DFT results

| compound | symmetry | functional | remark | result | measured |
|---|---|---|---|---|---|
| Mo1 Si6 Ti1 Zr1 | #3 | MACE-MPA-0 (machine-learned potential) | - | polycrystalline shear modulus in the Voigt-Reuss-Hill approximation 114.5 GPa; Young's modulus E in the Hill approximation 285.6 GPa; Hill-averaged Poisson ratio 0.247; longitudinal sound speed in the polycrystalline material 8.194 km s⁻¹; aggregate shear-wave velocity VS 4.747 km s⁻¹; Debye temperature from elastic wave velocities 641.0 K | - |
| C1 N3 V4 | #10 | MACE-MPA-0 (machine-learned potential) | - | polycrystalline shear modulus in the Voigt-Reuss-Hill approximation 138.8 GPa; Young's modulus E in the Hill approximation 361.6 GPa; Hill-averaged Poisson ratio 0.303; longitudinal sound speed in the polycrystalline material 8.923 km s⁻¹; aggregate shear-wave velocity VS 4.742 km s⁻¹; Debye temperature from elastic wave velocities 767.9 K | - |
| Ag1 Na1 Se1 | #194 | PET-MAD-S 1.6 (machine-learned potential) | - | polycrystalline shear modulus in the Voigt-Reuss-Hill approximation 12.70 GPa; Young's modulus E in the Hill approximation 33.89 GPa; C11 83.71 GPa; C12 57.06 GPa; C13 17.32 GPa; C33 28.00 GPa | - |
| In1 Lu1 Zn1 | #189 | r2SCAN meta-GGA | - | polycrystalline shear modulus in the Voigt-Reuss-Hill approximation 52.58 GPa; Young's modulus E in the Hill approximation 128.9 GPa; C11 149.4 GPa; C12 39.48 GPa; C13 52.62 GPa; C33 118.3 GPa | - |
| Ag3 As4 Li1 Sr4 | #121 | DFT (PBEsol) | - | polycrystalline shear modulus in the Voigt-Reuss-Hill approximation 31.04 GPa; Young's modulus E in the Hill approximation 77.77 GPa; highest zone-center phonon frequency of the computed cell 339.1 cm⁻¹; energy relative to the composition-weighted average of LiSrAs and AgSrAs in their P4/nmm forms -8.495 meV per atom; Hill-averaged Poisson ratio 0.253; longitudinal sound speed in the polycrystalline material 4.027 km s⁻¹ | - |
| La2C2N4ClF | Pm | DFT (PBEsol) | - | polycrystalline shear modulus in the Voigt-Reuss-Hill approximation 34.37 GPa; Young's modulus E in the Hill approximation 90.13 GPa; highest zone-center phonon frequency of the computed cell 2059 cm⁻¹; Hill-averaged Poisson ratio 0.311; longitudinal sound speed in the polycrystalline material 5.220 km s⁻¹; aggregate shear-wave velocity VS 2.733 km s⁻¹ | - |
| CdHgZnTe3 | P3m1 | Stillinger-Weber (force field) | - | polycrystalline shear modulus in the Voigt-Reuss-Hill approximation 18.20 GPa; Young's modulus E in the Hill approximation 48.31 GPa; C11 76.99 GPa; C12 35.72 GPa; C13 31.11 GPa; C33 70.65 GPa | - |
| Rh3 Ru1 | #47 | PET-MAD-S 1.6 (machine-learned potential) | - | polycrystalline shear modulus in the Voigt-Reuss-Hill approximation 159.2 GPa; Young's modulus E in the Hill approximation 394.9 GPa; Hill-averaged Poisson ratio 0.240; longitudinal sound speed in the polycrystalline material 6.098 km s⁻¹; aggregate shear-wave velocity VS 3.566 km s⁻¹; Debye temperature from elastic wave velocities 493.4 K | Rh0.75Ru0.25 (alloy, Fm-3m): Debye temperature = 396.9 K (calorimetric, from 1.4 to 4.2 K data, low-temperature specific heat) |
| Ca1 Pb1 Sn2 Te4 | #10 | DFT (PBEsol) | - | polycrystalline shear modulus in the Voigt-Reuss-Hill approximation 25.51 GPa; Young's modulus E in the Hill approximation 64.29 GPa; Hill-averaged Poisson ratio 0.260; longitudinal sound speed in the polycrystalline material 3.491 km s⁻¹; aggregate shear-wave velocity VS 1.988 km s⁻¹ | - |
| Cd1 O4 Zn3 | #215 | PET-MAD-S 1.6 (machine-learned potential) | - | polycrystalline shear modulus in the Voigt-Reuss-Hill approximation 31.29 GPa; Young's modulus E in the Hill approximation 87.20 GPa; highest zone-center phonon frequency of the computed cell 519.6 cm⁻¹; energy relative to the composition-weighted average of ZnO and CdO in their F4̄3m forms 19.83 meV per atom; Hill-averaged Poisson ratio 0.394; longitudinal sound speed in the polycrystalline material 5.426 km s⁻¹ | - |
| W2S3Te | Imm2 | rVV10 | - | polycrystalline shear modulus in the Voigt-Reuss-Hill approximation 33.30 GPa; Young's modulus E in the Hill approximation 81.90 GPa; Hill-averaged Poisson ratio 0.230 | - |
| Cd5SSe4 | I4/mmm | MACE-MPA-0 (machine-learned potential) | - | polycrystalline shear modulus in the Voigt-Reuss-Hill approximation 26.89 GPa; Young's modulus E in the Hill approximation 69.93 GPa; C11 94.30 GPa; C12 44.44 GPa; C13 37.92 GPa; C33 96.55 GPa | - |
| As2 K1 Mg3 P1 Zn1 | #25 | DFT (PBEsol) | - | polycrystalline shear modulus in the Voigt-Reuss-Hill approximation 12.80 GPa; Young's modulus E in the Hill approximation 33.72 GPa; Hill-averaged Poisson ratio 0.318; longitudinal sound speed in the polycrystalline material 3.864 km s⁻¹; aggregate shear-wave velocity VS 1.998 km s⁻¹ | - |
| Cu1 Ga1 Mg1 | #107 | MACE-MPA-0 (machine-learned potential) | doubtful: it relaxed to a cell whose proportions differ from the given one's by over 8% | polycrystalline shear modulus in the Voigt-Reuss-Hill approximation 15.65 GPa; Young's modulus E in the Hill approximation 43.11 GPa; C11 70.57 GPa; C12 44.81 GPa; C13 60.05 GPa; C33 70.06 GPa | - |
| Al4 As3 In2 Sb3 | #156 | DFT (PBEsol) | - | polycrystalline shear modulus in the Voigt-Reuss-Hill approximation 25.21 GPa; Young's modulus E in the Hill approximation 65.54 GPa; C11 87.75 GPa; C12 40.35 GPa; C13 31.26 GPa; C33 111.3 GPa | - |
| Hf2 Mn1 Ti3 | #166 | MACE-MPA-0 (machine-learned potential) | - | polycrystalline shear modulus in the Voigt-Reuss-Hill approximation 49.24 GPa; Young's modulus E in the Hill approximation 132.5 GPa; C11 208.7 GPa; C12 87.72 GPa; C13 119.7 GPa; C33 219.9 GPa | - |
| ZnSiN2 | P3m1 | MACE-MPA-0 (machine-learned potential) | - | polycrystalline shear modulus in the Voigt-Reuss-Hill approximation 87.12 GPa; Young's modulus E in the Hill approximation 222.3 GPa; C11 289.1 GPa; C12 105.1 GPa; C13 76.16 GPa; C33 401.6 GPa | - |
| Pd1 Pt1 Zn10 | #12 | PET-OMAD-S (machine-learned potential) | - | polycrystalline shear modulus in the Voigt-Reuss-Hill approximation 41.57 GPa; Young's modulus E in the Hill approximation 111.7 GPa; highest zone-center phonon frequency of the computed cell 221.3 cm⁻¹; energy relative to the composition-weighted average of PdZn₅ and PtZn₅ in their Cmmm forms -1.329 meV per atom; Hill-averaged Poisson ratio 0.343; longitudinal sound speed in the polycrystalline material 4.257 km s⁻¹ | - |
| Si8 Ta1 W3 | #123 | PET-OMAD-S (machine-learned potential) | - | polycrystalline shear modulus in the Voigt-Reuss-Hill approximation 155.0 GPa; Young's modulus E in the Hill approximation 371.2 GPa; C11 355.5 GPa; C12 128.5 GPa; C13 102.8 GPa; C33 468.5 GPa | - |
| Bi2 Ca1 Hf1 O6 | #146 | DFT (PBEsol) | - | polycrystalline shear modulus in the Voigt-Reuss-Hill approximation 32.20 GPa; Young's modulus E in the Hill approximation 86.62 GPa; C11 167.8 GPa; C12 114.1 GPa; C13 53.40 GPa | - |
| Ga1 Hf2 Ni1 | #123 | MACE-MPA-0 (machine-learned potential) | - | polycrystalline shear modulus in the Voigt-Reuss-Hill approximation 40.03 GPa; Young's modulus E in the Hill approximation 108.5 GPa; C11 168.5 GPa; C12 81.30 GPa; C13 114.9 GPa; C33 174.9 GPa | - |
| As2 S6 Sn3 | #147 | PET-OMat-S (machine-learned potential) | - | polycrystalline shear modulus in the Voigt-Reuss-Hill approximation 14.68 GPa; Young's modulus E in the Hill approximation 38.47 GPa; C11 50.91 GPa; C12 27.25 GPa; C13 24.09 GPa; C33 51.44 GPa | - |
| Ag2 Au3 Ba1 | #191 | MACE-MPA-0 (machine-learned potential) | - | polycrystalline shear modulus in the Voigt-Reuss-Hill approximation 20.91 GPa; Young's modulus E in the Hill approximation 56.51 GPa; C11 82.50 GPa; C12 46.90 GPa; C13 50.55 GPa; C33 119.5 GPa | - |
| ZnCdAl2Ga2O8 | C2/m | MACE-MPA-0 (machine-learned potential) | - | polycrystalline shear modulus in the Voigt-Reuss-Hill approximation 75.53 GPa; Young's modulus E in the Hill approximation 198.5 GPa; highest zone-center phonon frequency of the computed cell 687.6 cm⁻¹; energy relative to the composition-weighted average of ZnCdGa₄O₈ and ZnCdAl₄O₈ in their C2/m forms 11.58 meV per atom; Hill-averaged Poisson ratio 0.314; longitudinal sound speed in the polycrystalline material 7.143 km s⁻¹ | - |